Simulation summary

Formula & System & Functional & Remark & Surface deformation energy [eV] & E(adsorbate in adsorbed geometry) − E(relaxed free adsorbate) [eV] & Interaction energy of the strained adsorbate and surface in the distortion/interaction analysis [eV] & Dispersion component of the adsorption energy from the nonlocal correlation functional [eV] & Change in vibrational zero-point energy (ZPE) due to adsorption [eV] & Highest harmonic vibrational frequency of the adsorbate [cm⁻¹] \\
\hline
CHF3/α-cristobalite SiO2(101), single-silanol density 4.9 nm⁻² & coverage 0.61 per nm², intact & r²SCAN+rVV10 & - & 0.08 & 0.01 & -0.42 & -0.13 & 0.02 & 3151 \\
NO on an a-HfO2 surface with an OH density of 6.7 nm⁻² & coverage 0.84 per nm², intact & r²SCAN+rVV10 & one small patch, and a learned potential made the glass & 0.03 & 0.00 & -0.48 & -0.18 & 0.04 & 1924 \\